hydroxylated (111) surface of bixbyite-type In2O3 with a bridging OH coverage of 3.4 nm⁻², O atom (in ClMoO2; bonded to Mo, and to In of the surface; one of 2 alike) of the adsorbed product of the step O-H* + MoO2Cl2 → O-MoO2Cl* + HCl, adsorbed at a surface density of 0.56 × 10¹⁴ per cm² | r2SCAN on r2SCAN+rVV10 geometries (remark: the product may have lower forms) | ground-state QTAIM charge of O: -0.94 e